[r²SCAN] Co atom at the [1-100]-axis symmetric tilt grain boundary on the (11-21) plane of hcp Ru, solute swapped for a Ru atom 3.2 Å from the plane of the boundary, one per 0.84 nm² of boundary area (remark: this method missed its lab check): segregation energy from a substitutional site in bulk Ru (negative if bound) = -0.09 eV
[r²SCAN] P at the coincidence interface between Ru(0001) and β-Si3N4(0001), solute occupying an Ru site 1.1 Å from the interface plane, one per 1.58 nm², surface cells matched 25:3, rotated by 30°, Si3N4 strained 2.6% and 2.6% (remark: not checked against measurements; an idealized interface, with no sites tried inside the Si3N4): segregation energy from a substitutional site in bulk Ru (negative if bound) = -0.51 eV